{"compound": "2H-WSe2", "space_group": "P63/mmc", "system": "Cl substituting for Se, under +4.5% of biaxial strain in the (0001) plane, 1 in 16", "method": "DFT-LDA", "remark": "doubtful", "M_tot per cell [μB]": 0.001, "largest on-site spin moment [μB]": 0.000}
{"compound": "HZO (HfZrO4)", "space_group": "I-4m2", "system": "F substituting for O (next to 1 Hf and 2 Zr), 25% F", "method": "PW91", "remark": "doubtful: the moment doesn't fit the electron count, so bands are partly filled on this k-mesh", "M_tot per cell [μB]": 0.845, "largest on-site spin moment [μB]": 0.587}